Calculated properties

formula; symmetry; system; method; result
Sc4BiTe2Se; P2/m; S substituting for Se, 1 in 4; DFT-LDA; density of states within about 0.4 eV of the Fermi level 0.532 states/eV per atom
Ir7Pt; Fm-3m; neutral Ir vacancy (next to 10 Ir and 2 Pt), 32-atom cell; DFT-LDA; density of states within about 0.4 eV of the Fermi level 1.057 states/eV per atom
TaW2MoSe8; P-6m2; neutral W vacancy, 36-atom cell; HSE06 hybrid DFT; density of states within about 0.4 eV of the Fermi level 0.340 states/eV per atom
paramontroseite VO2; Pnma; Na substituting for V, 1 in 8; r2SCAN meta-GGA; "density of states within about 0.4 eV of the Fermi level 0.169 states/eV per atom; spin polarisation near the Fermi level 96.46 %; net spin moment of the cell 4 μB; largest spin moment on one atom 1.279 μB"
Sr3Ag2Zn2P4; P-3m1, #164; arsenic at the phosphorus position (As_P) (3-fold site), 1 out of 12; HSE06 hybrid DFT; density of states within about 0.4 eV of the Fermi level 0.023 states/eV per atom
Ti2Pd2InGa; P-6m2; neutral Ga-on-In antisite, 36-atom cell; HISS; density of states within about 0.4 eV of the Fermi level 0.473 states/eV per atom
NbPdCu4; F-43m, #216; neutral interstitial boron atom (B_i), supercell of 24 atoms; DFT (PBEsol); density of states within about 0.4 eV of the Fermi level 0.472 states/eV per atom
La2AgSi3; Fmmm, #69; neutral lanthanum-site vacancy (V_La) (next to 2 Ag and 10 Si), supercell of 24 atoms; r2SCAN meta-GGA; density of states within about 0.4 eV of the Fermi level 0.425 states/eV per atom
tetragonal YSi2; -; -; DFT (PBEsol); density of states within about 0.4 eV of the Fermi level 0.428 states/eV per atom
RuAg6Ir2; Immm; -; DFT (PBEsol); density of states within about 0.4 eV of the Fermi level 0.935 states/eV per atom
Y5SbBi4; Immm, #71; -; HSE12; density of states within about 0.4 eV of the Fermi level 0.092 states/eV per atom
Mg6Ir; Cmcm, #63; manganese at the magnesium position (Mn_Mg) (next to 1 Ir and 8 Mg), 1 out of 36; r2SCAN meta-GGA; "density of states within about 0.4 eV of the Fermi level 0.426 states/eV per atom; spin polarisation near the Fermi level -1.14 %; net spin moment of the cell 4.037 μB; largest spin moment on one atom 4.186 μB"
phi-AgIn2; I4/mcm; Pt substituting for Ag, 1 in 8; BEEF-vdW; density of states within about 0.4 eV of the Fermi level 0.434 states/eV per atom
BaSrGe3; C2/c, #15; aluminum at the germanium position (Al_Ge) (site 2 of 3), 1 out of 18; r2SCAN meta-GGA; density of states within about 0.4 eV of the Fermi level 0.411 states/eV per atom
Zr3CAs; Cmcm, #63; -; r²SCAN+SOC; density of states within about 0.4 eV of the Fermi level 0.399 states/eV per atom
IrRh3Co4Al8; P4/mmm, #123; -; DFT (PBEsol); "density of states within about 0.4 eV of the Fermi level 0.381 states/eV per atom; spin polarisation near the Fermi level 5.52 %; largest spin moment on one atom 0.234 μB; energy of mixing from RhCoAl2 and IrCoAl2 in the P4/mmm structure 3.312 meV/atom"
Mn2ZnGa9; Cm, #8; near configuration; DFT (PBEsol); "density of states within about 0.4 eV of the Fermi level 0.623 states/eV per atom; spin polarisation near the Fermi level -19.17 %; net spin moment of the cell 6.379 μB; largest spin moment on one atom 1.789 μB; interaction energy of the pair (negative for attraction) -0.002 eV"
Sr2ZrAlO6; Fm-3m, #225; vanadium at the zirconium position, 1 out of 4; OFR2; density of states within about 0.4 eV of the Fermi level 0.403 states/eV per atom
TaW5; C2/m; neutral W-on-Ta antisite, 36-atom cell; HISS; density of states within about 0.4 eV of the Fermi level 0.271 states/eV per atom
RuCo4Si5; P4/mmm, #123; -; DFT (PBEsol); density of states within about 0.4 eV of the Fermi level 0.662 states/eV per atom
YCo2P2; P-3m1, #164; neutral cobalt-site vacancy (V_Co), supercell of 30 atoms; rMS-RPBEl; density of states within about 0.4 eV of the Fermi level 0.658 states/eV per atom
PdPtSb2; P-3m1, #164; -; DFT (PBEsol); density of states within about 0.4 eV of the Fermi level 0.505 states/eV per atom
In5N2As3; Imm2; S substituting for As (site 1 of 2), 1 in 9; HSE06 hybrid DFT; density of states within about 0.4 eV of the Fermi level 0.098 states/eV per atom
L12 Ni3Si; -; gold at the silicon position (Au_Si), 11.1% Au doping; DFT-LDA; density of states within about 0.4 eV of the Fermi level 0.900 states/eV per atom
Hf2Zr2TaS10; P-3m1, #164; neutral sulfur-site vacancy (V_S) (site 1 of 5), supercell of 45 atoms; r²SCAN+D3(BJ)-ATM; density of states within about 0.4 eV of the Fermi level 0.321 states/eV per atom
Ba3BiO; R-3m, #166; -; optPBE-vdW; density of states within about 0.4 eV of the Fermi level 0.546 states/eV per atom
Ti3Cu4In; P4/mmm, #123; neutral titanium-site vacancy (V_Ti) (site 1 of 3), supercell of 32 atoms; DFT (PBEsol); "density of states within about 0.4 eV of the Fermi level 0.872 states/eV per atom; spin polarisation near the Fermi level 6.37 %; net spin moment of the cell 5.471 μB; largest spin moment on one atom 0.734 μB"
Ni3InSnSe2; R-3m, #166; neutral tin-site vacancy (V_Sn), supercell of 28 atoms; r²SCAN-L; density of states within about 0.4 eV of the Fermi level 0.544 states/eV per atom
Lu4Rh7Ge6; Im-3m, #229; -; r2SCAN meta-GGA; density of states within about 0.4 eV of the Fermi level 0.382 states/eV per atom
Pu5Os3; C2/c, #15; lanthanum at the plutonium position (La_Pu) (6-fold site), 1 out of 20; DFT (PBEsol); "density of states within about 0.4 eV of the Fermi level 2.750 states/eV per atom; spin polarisation near the Fermi level 75.55 %; net spin moment of the cell 92.23 μB; largest spin moment on one atom 4.572 μB"
SrIr2Zn; R-3m, #166; -; r2SCAN meta-GGA; density of states within about 0.4 eV of the Fermi level 0.655 states/eV per atom
Ca2Rh3Al; R-3m, #166; neutral aluminum-site vacancy (V_Al), supercell of 24 atoms; HSE06 hybrid DFT; density of states within about 0.4 eV of the Fermi level 0.389 states/eV per atom